Calculated properties

## gas-phase dissociative electron attachment e⁻ + W(NtBu)2(NMe2)2 → W(NtBu)(NMe2)2⁻ + NtBu
ωB97M-V//ωB97X-D3(BJ) results
remark: not checked against measurements
thermochemical onset at 0 K: 5.02 eV

## amorphous In-Ga-Zn oxide (In:Ga:Zn = 2:1:2), O atom (bonded to 3 In and 1 Zn; 3.25 Å from the defect) at interstitial H (charge +1; as a hydroxyl; nearest metals In at 2.6 Å, In at 2.7 Å, Zn at 2.7 Å, Zn at 2.8 Å and Zn at 3.0 Å)
HSE06 on r2SCAN geometries results
remark: such values missed their lab check; a learned potential made the glass
nuclear quadrupole coupling constant C_Q of ¹⁷O: 3.27 MHz

## wurtzite GaN with Sc on 33.3% of the cation sites, with the dopants confined to every second basal plane, stress-free, Ga32Sc16N48 cell
r2SCAN results
remark: not checked against measurements
longitudinal sound velocity v_33^D: 7.37 km/s

## amorphous InGaZnO_x (In/Ga/Zn molar ratio 1/3/2), In atom (bonded to 4 O and 1 H; to 5 O without the defect; 2.07 Å from the defect) at an O vacancy holding one H (charge +1; as H on metal; the missing O was bonded to 1 In, 1 Ga and 1 Zn; nearest metals Zn at 1.8 Å, In at 2.2 Å, Ga at 2.7 Å, Zn at 3.3 Å and Zn at 3.7 Å)
LAK on r2SCAN geometries results
remark: such values missed their lab check, which had only other elements; a learned potential made the glass; the sign means little, as η is near 1
quadrupole coupling constant C_Q of ¹¹⁵In: -271 MHz

## CH₃C(CH₂)OH* on Co(0001)
detailed balance with unit sticking on r2SCAN+rVV10//rev-vdW-DF2 results
remark: the same calculation in rev-vdW-DF2 missed its lab check on binding energies
desorption rate constant at 200 °C, log10(k/s⁻¹): 4.1
desorption rate constant at 300 °C, log10(k/s⁻¹): 6.5
desorption rate constant at 400 °C, log10(k/s⁻¹): 8.2

## rutile TiO₂ with 1 Ti replaced by Hf in a supercell of 8 formula units, stress-free, space group C2/m, the ideal rutile cell's axes a ≤ b, single domain at 0 K and fixed strain
LDA results
remark: the same calculation in r2SCAN+rVV10 missed its lab check; undoped rutile TiO2 comes out much too soft
lowest principal static dielectric constant: 139
middle eigenvalue of the static dielectric tensor: 169
maximum principal static relative permittivity: 256

## polar orthorhombic (Pca21) HfO2 with Si on 6.25% of the cation sites, clamped to the polar phase's (111) plane at -2% biaxial strain, in its own lowest orientation, one quasi-random Hf30Si2O64 cell
r2SCAN+rVV10 results
remark: not checked against measurements
pseudocubic short-axis length: 4.954 Å
middle pseudocubic lattice parameter: 4.981 Å
longest pseudocubic lattice parameter: 5.245 Å

## cubic Mo (Im-3m), bromine diffusing interstitially, p(HBr) = p(H₂) = 1 bar, assuming a dilute solution and no compound formation
r2SCAN+rVV10 + harmonic transition-state theory on rescaled r2SCAN geometries and vibrations results
remark: not checked against measurements; the small cell strains the interstitial, raising its energy; the small cell strains the saddle, raising its energy; rough, as the barrier is comparable to kT
log10 P (permeability in atoms/m/s, T = 100 °C): -107.3
log10 P (permeability in atoms/m/s, T = 400 °C): -52.2
log10 P (permeability in atoms/m/s, T = 800 °C): -26.6

## HF₂⁻ attack on Zn(OH)(H₂O)₂–OGa(OH)₂(H₂O) with Zn–O bond rupture in water (molecular model of indium, gallium, zinc or tin oxides such as IGZO or ITO), pathway with the entering group first bound to the metal, at 1 M etchant with 3 more explicit waters
LC-ωPBE-D3(BJ)/SMD//B3LYP-D4 results
remark: this method missed its lab check; includes the metal's uptake of water; the metal may hold too few waters; forms with a further bridge, which can be much lower, were left out
product-complex free energy at 25 °C, referenced to the free reactants: -2.4 kJ mol⁻¹

## unimolecular gas-phase decomposition of RhF(CO)₂ to RhF(CO) + CO
PBE0-D3(BJ)//ωB97X-D3(BJ) results
remark: not checked against measurements; a ground state's spin is unsure
bond dissociation energy (BDE) at 0 K: 1.93 eV

## the aqueous cleavage of the Ge-H bond of GeH(GeH3)2-H (a cluster model of germanium) by OH⁻, 3 further explicit waters, etchant at 1 mol/L, direct path with no adduct
ωB97M-V/C-PCM//B3LYP-D4 results
remark: this method missed its lab check; rough, as its top isn't a saddle; ωB97M-V's barriers for Ge and SiGe are far above those from measured etch rates
ΔG‡ at 25 °C (maximum rise in G from the reactants or any prior minimum): 134.0 kJ mol⁻¹
decadic logarithm of the Eyring–Polanyi rate per bond in s⁻¹ at 25 °C with etchant at 1 mol dm⁻³: -10.7

## gas-phase reaction MoO2(NEtMe)2 → MoO2(NEtMe) + NEtMe
PBE0-D3(BJ) results
length of the Mo-N bond to the dissociating ligand before dissociation: 1.933 Å
total Wiberg-Mayer bond order to the dissociating ligand: 0.92
relaxed force constant of the dissociating bond: 375 N/m
Bader charge of the leaving ligand in the reactant: -0.37 e
unrelaxed electronic dissociation energy: 359 kJ mol⁻¹

## bare (100) face of MgO, surface Mg atom (bonded to 5 O; 2.2 Å below the adsorbate-free surface's top heavy atom) beside intact adsorbed ZrCl4, adsorbed at an areal density of 0.71/nm²
HSE06 ΔSCF on r2SCAN+rVV10 geometries results
remark: its lab check passed, but had no case like this; a bond of the surface opens
Mg 2p3/2 core-level shift with respect to the substrate line: 0.49 eV

## pair of neutral Rb and Lu atoms in vacuum, energies in the center-of-mass system, classical scattering by the repulsive branch of the lowest state identified
scalar-relativistic PBE0 results
remark: not checked against measurements
momentum-transport cross section for collisions at 100 eV: 5.15 Å²
momentum-transport cross section for collisions at 300 eV: 3.20 Å²
momentum-transport cross section for collisions at 1000 eV: 1.78 Å²
momentum-transport cross section for collisions at 3000 eV: 0.988 Å²

## hydrogenated amorphous silicon carbon nitride (SiCN:H) with 21 at.% H (model composition Si₄₆N₃₂C₂₆H₂₈), one CH4 molecule, lowest-energy site in one cell, centered 2.19 Å from the nearest atom of the pristine glass, shortest H–H contact 2.01 Å
PBE0-D3(BJ) on r2SCAN+rVV10 geometries results
remark: not checked against measurements; the glass is a bond-switching model; for the intact gas, which may also react with the glass
solution energy E_sol (gas-phase reference, negative = bound): -0.43 eV

## the aqueous equilibrium [Fe(H2O)6]³⁺ + C3H5O3⁻ ⇌ [Fe(C3H5O3)(H2O)4]²⁺ + 2 H2O, ligand, in any protonation state: L-lactate
r2SCAN-D4/SMD//B3LYP-D4 with 12 explicit outer waters results
remark: the same calculation in ωB97M-V/SMD missed its lab check; the method's mean absolute error on like measurements is 1.9 log units
log10 of the stability constant at 25 °C: 4.4

## the gas-phase dissociative ionization e⁻ + TaClBr4 → TaBr4 + Cl⁺ + 2 e⁻
B2GP-PLYP-D3(BJ)//ωB97X-D3(BJ) results
remark: not checked against measurements
thermochemical onset at 0 K: 16.55 eV

## peroxide center from intrinsic hole trapping (q = +2) in InGaZnO₄ quenched to the amorphous state at 3 K/ps, on atoms within a few Å of an O site at the VBM, initially bonded to Ga (1.82 Å), Zn (1.89 Å) and Zn (1.90 Å)
HISS results
remark: a learned potential made the glass; not checked against measurements, and a related check on crystals missed; one site in one model
trap depth E_c − E_t (+2/0): 2.11 eV
trap level E_t − E_v (+2/0): 1.55 eV

## F on O's site in amorphous In-Ga-Zn oxide (In:Ga:Zn = 1:1:2), at an O site originally bonded to Ga at 1.84 Å, Ga at 1.88 Å, Zn at 1.97 Å
r2SCAN results
remark: a learned potential made the glass; not checked against measurements; one site in one model; in a larger cell the conduction band may take its electrons; includes a lasting rearrangement of the glass
trap depth E_c − E_t (+1/-1): -0.98 eV

## gas-phase dissociation SnF4(thf)⁺ (in loosely held pieces) → SnF3(thf)⁺ + F, thf: tetrahydrofuran
ωB97M-V//ωB97X-D3(BJ) results
remark: not checked against measurements
D(0 K): 2.16 eV

## cubic Ta (Im-3m), relaxed (112)[-1-11] shear, constant hydrostatic P = 4 GPa, stress and strain measured from the pressurized state
r2SCAN results
remark: past the first instability in r2SCAN
minimum phonon frequency over q-points commensurate with a small supercell at a shear strain of 17.5% (excluding acoustic modes at Γ, imaginary given as negative): -0.78 THz

## bare Rh(111), Cl atom (bonded to Al) of intact adsorbed AlCl3, coverage 1.01 per nm²
RPBE ΔSCF on r2SCAN+rVV10 geometries results
remark: its lab check passed, but had no case like this; at best metastable, as a reacted form is lower
Cl 2p3/2 core-level binding energy (CLBE, Fermi-level reference, aligned to one measured peak): 198.17 eV

## zincblende GaN with 45.8% Sc cation substitution, cell and ions relaxed to zero stress, single Ga₂₆Sc₂₂N₄₈ SQS cell
LDA results
remark: not checked against measurements
total energy difference with respect to the wurtzite phase: 79.6 meV per formula unit

## the reaction SiI2OC(CH3)(CHC(CH3)(O))* → acac* + SiI2* on Co/Si-terminated CoSi(100), acac: acetylacetonate
harmonic transition-state theory on RPBE//rev-vdW-DF2 results
remark: the barrier may be too low, as DFT didn't follow the whole path
lg(k_rev/s⁻¹) at 300 °C, site-normalised, unit coverages: 5.7

## HfF₄(100) facet, reaction Hf* + 4 F* + 2 Zn(C2H5)2(g) → Hf vacancy + HfF2(C2H5)2(g) + 2 ZnF(C2H5)(g) at a top Hf atom (originally bonded to 6 F), lateral cell area of 1.52 nm²
ωB97M-V//r2SCAN+rVV10 results
remark: r2SCAN+rVV10 missed its lab check on which materials etch
overall reaction energy, normalized per atom removed: 5.91 eV

## one additional F atom incorporated in an amorphous WN matrix, in one cell, at the highest saddle of the easiest endless path, with nearby atoms W 1.99, W 2.13, W 2.14, N 2.26, N 2.27 Å away
r2SCAN results
remark: a learned potential made the glass
net Bader charge of the fluorine atom: -0.75 e
rough estimate of the partial volume of fluorine: 12.0 Å^3
largest single-atom displacement in the host matrix (species: N): 1.57 Å

## reaction Ni(cyclo[C(CHCH3)CHCHCHCH])(EtCp)* → Ni(EtCp)* + cyclo[C(CHCH3)CHCHCHCH]* on Ni-terminated δ-Ni2Si(100) (axes b < a < c)
RPBE//rev-vdW-DF2 results
remark: this method puts whole depositions too far uphill
reaction energy with each species adsorbed separately: -0.38 eV

## tetragonal Ti₂N (P4₂/mnm), solute Ag atoms, chemical potentials bounded by the elemental phases or spontaneous vacancy formation, competing compounds not considered
PBEsol on r2SCAN geometries results
remark: not checked against measurements
equilibrium activation energy for diffusion by the interstitial mechanism, relative to its most stable site (Ti-rich limit): 1.60 eV
equilibrium activation energy for diffusion by the interstitial mechanism, relative to its most stable site (N-rich limit): 3.81 eV

## amorphous InGaZnO_x (In/Ga/Zn molar ratio 1/3/6), O atom (bonded to 2 In and 1 Zn; 3.69 Å from the defect) at an O vacancy (charge 0; the missing O was bonded to 1 In, 1 Ga and 1 Zn; nearest metals Ga at 1.7 Å, In at 1.8 Å, Zn at 2.5 Å, Zn at 3.3 Å and Zn at 3.5 Å)
r2SCAN results
remark: such values missed their lab check; a learned potential made the glass
nuclear quadrupole coupling constant C_Q of ¹⁷O: 4.63 MHz
EFG tensor asymmetry: 0.86

## the (32-53) twin boundary in WC-type TaN
PBEsol results
remark: not checked against measurements; a lower structure may exist
grain-boundary energy, γ_GB: 3.393 J/m2

## amorphous In-Ga mixed oxide with a molar In-to-Ga ratio of 1:2, In atom (with a share of the trapped electrons; neighbours O at 2.12, 2.15, 2.18 and 2.62 Å; nearest metal In at 2.72 Å; 2.85 Å from the defect) at interstitial H (charge -1; as a hydroxyl; nearest metals Ga at 2.4 Å, In at 2.5 Å, In at 2.8 Å, Ga at 2.9 Å and Ga at 3.0 Å)
LAK ΔSCF on r2SCAN geometries results
remark: not checked against measurements; a learned potential made the glass; it may ionize in a larger cell; metals trap two of the electrons, and in HSE06 such forms are almost never as stable as charge +1; without the cell's charged background, about 0.2 eV higher per unit of positive charge
In 3d BE shift vs. mean In BE of the defect-free film: -0.85 eV

## the gas-phase reaction cyclo[CH2CH2CH2CH2CH2CH2CHCH] → cyclo[CH2CH2CH2CH2CH2CHCHCH] + H
CCSD(T)//PBE0-D3(BJ) results
remark: not checked against measurements; the program warned about an electronic state
enthalpy of reaction at 298 K: 351.7 kJ mol⁻¹